Fe4NiPd2Pt2 in C2/m, no. 12 by r2SCAN meta-GGA -> mean Fe Bader volume 10.8 Å3, mean Ni Bader volume 11.6 Å3, mean Pd Bader volume 15.3 Å3, mean Pt Bader volume 18.1 Å3
Cs3Cr2I9 in P63/mmc by r2SCAN+U+rVV10 -> mean Cs Bader volume 39.3 Å3, mean Cr Bader volume 11.7 Å3, mean I Bader volume 46.7 Å3
YbHAt in P4/nmm by r2SCAN+rVV10 -> mean Yb Bader volume 17.1 Å3, mean H Bader volume 9.2 Å3, mean At Bader volume 45.7 Å3
MgVSi2O6 in C2/c by r2SCAN+U -> mean Mg Bader volume 5.0 Å3, mean V Bader volume 9.9 Å3, mean Si Bader volume 2.8 Å3, mean O Bader volume 15.1 Å3
MnCo4Zn in C2/m by r2SCAN meta-GGA -> mean Mn Bader volume 11.2 Å3, mean Co Bader volume 11.8 Å3, mean Zn Bader volume 11.9 Å3
Ag2Cu5 in C2/m, no. 12 by r2SCAN meta-GGA -> mean Cu Bader volume 12.0 Å3, mean Ag Bader volume 16.1 Å3
In2LaPt2 in P21/m, no. 11 by r2SCAN meta-GGA -> mean La Bader volume 20.9 Å3, mean Pt Bader volume 24.4 Å3, mean In Bader volume 19.1 Å3
ScSnSr in P4/nmm, no. 129 by r2SCAN meta-GGA -> mean Sr Bader volume 23.2 Å3, mean Sc Bader volume 15.8 Å3, mean Sn Bader volume 55.3 Å3
C8H16N2O6Zn in P21/c, no. 14 by r2SCAN+rVV10 -> mean N Bader volume 9.1 Å3, mean H Bader volume 5.1 Å3, mean Zn Bader volume 9.3 Å3, mean C Bader volume 6.7 Å3, mean O Bader volume 15.9 Å3
FeMn4N2Zn in P-6m2, no. 187 by r2SCAN meta-GGA -> mean Mn Bader volume 10.5 Å3, mean Fe Bader volume 14.6 Å3, mean Zn Bader volume 15.6 Å3, mean N Bader volume 9.5 Å3
CuS5Sn2U in Cmc21, no. 36 by r2SCAN+rVV10 -> mean Cu Bader volume 13.5 Å3, mean U Bader volume 18.2 Å3, mean Sn Bader volume 24.0 Å3, mean S Bader volume 26.2 Å3
C12H36Cl2P4W in I-42m, no. 121 by r2SCAN+rVV10 -> mean W Bader volume 16.4 Å3, mean C Bader volume 12.2 Å3, mean P Bader volume 11.2 Å3, mean H Bader volume 6.6 Å3, mean Cl Bader volume 33.1 Å3
I5PbTl3 in P212121, no. 19 by r2SCAN+rVV10 -> mean Tl Bader volume 31.5 Å3, mean Pb Bader volume 27.1 Å3, mean I Bader volume 44.8 Å3
Ba2O12Pt3Rh in R-3m, no. 166 by r2SCAN meta-GGA -> mean Ba Bader volume 26.7 Å3, mean Pt Bader volume 11.8 Å3, mean Rh Bader volume 10.3 Å3, mean O Bader volume 12.3 Å3
Ba2S2SnTe2 in P21/m, no. 11 by r2SCAN+rVV10 -> mean Ba Bader volume 27.8 Å3, mean Sn Bader volume 20.4 Å3, mean Te Bader volume 47.3 Å3, mean S Bader volume 30.9 Å3
La6Mg23 in Fm-3m, no. 225 by r2SCAN meta-GGA -> mean La Bader volume 33.2 Å3, mean Mg Bader volume 24.9 Å3
Ba3U2NpO9 in P-3m1 by r2SCAN+U -> mean Ba Bader volume 25.7 Å3, mean U Bader volume 16.4 Å3, mean Np Bader volume 15.9 Å3, mean O Bader volume 15.6 Å3
distrontium germanide in P63/mmc, no. 194 by r2SCAN meta-GGA -> mean Sr Bader volume 22.6 Å3, mean Ge Bader volume 51.3 Å3
YIr2P in I41/amd by r2SCAN meta-GGA -> mean Y Bader volume 14.0 Å3, mean Ir Bader volume 20.7 Å3, mean P Bader volume 13.7 Å3
CuGaY2 in P4/mmm, no. 123 by r2SCAN meta-GGA -> mean Y Bader volume 16.9 Å3, mean Cu Bader volume 25.0 Å3, mean Ga Bader volume 28.7 Å3
Pd9Ti2V in P4/mmm, no. 123 by r2SCAN meta-GGA -> mean Ti Bader volume 9.6 Å3, mean V Bader volume 10.4 Å3, mean Pd Bader volume 16.4 Å3
AlPd5Si in P4/mmm, no. 123 by r2SCAN meta-GGA -> mean Pd Bader volume 17.3 Å3, mean Al Bader volume 7.5 Å3, mean Si Bader volume 9.9 Å3
CsKSnZn in P21/m, no. 11 by r2SCAN meta-GGA -> mean Cs Bader volume 43.3 Å3, mean K Bader volume 25.6 Å3, mean Zn Bader volume 29.0 Å3, mean Sn Bader volume 58.8 Å3
AlCo2Fe2 in R-3m, no. 166 by r2SCAN meta-GGA -> mean Fe Bader volume 11.9 Å3, mean Co Bader volume 14.1 Å3, mean Al Bader volume 6.1 Å3